First-principles data

V_O+H near the SiO2/4H-SiC polar-face interfaces, depth 3.1 Å from interface 1 into amorphous SiO2, 4H-SiC Si face (0001); HISS (remark: one site in one model; shallow levels aren't counted; the passivant doesn't stay bonded at the defect; its rebonding leaves an atom further out short of a bond); stable charge with the Fermi level at the VBM of 4H-SiC: 3 e; stable charge with the Fermi level at the CBM of 4H-SiC: -1 e